Simulation summary

Formula & Symmetry & Functional & Remark & Excess enthalpy over a mechanical mixture of P6/mmm HfB2 and P6/mmm HfAl2 [meV per atom] \\
\hline
Hf3Al4B2 & R32, no. 155 & OFR2 & doubtful: the cell and its end members may not have kept one structure & 347.3 \\